| compound | space group | case | method | result |
|---|---|---|---|---|
| Ag3AlGa2S6 | P31c | - | HSE06 hybrid DFT | 50th-percentile optical transition energy 6.310 eV; E_rel (reference: P31m ordering, 67% unlike pairs) -0.076 meV/atom |
| GaAlSbAs | Pmm2 | - | TASK | 50th-percentile optical transition energy 4.713 eV |
| Na2GeSSe2 | Cmc21 | in the unit cell of Ag2GeSSe2 | DFT (PBEsol) | 50th-percentile optical transition energy 5.545 eV |
| Cu2AlBS4 | Aem2 | - | vdW-DF-cx | 50th-percentile optical transition energy 5.273 eV; ΔE vs. I-4 order 42.83 meV/atom |
| LaAlSe2 | Cm | - | MS2 | 50th-percentile optical transition energy 3.334 eV |
| barium hexafluorozirconate (BaZrF6) | Fm-3m | -2.25% (110) biaxial strain, out-of-plane dimension fixed | DFT (PBEsol) | 50th-percentile optical transition energy 11.79 eV; E_strain 9.940 meV/atom; average in-plane stress (σxx + σyy)/2 (tensile > 0) -2.623 GPa |
| strontium chromate (SrCrO4) | Pnma | in the unit cell of BaCrO4 | r2SCANh | 50th-percentile optical transition energy 7.177 eV |
| PbMg2Cl6 | P-31m | - | r2SCAN meta-GGA | 50th-percentile optical transition energy 9.758 eV |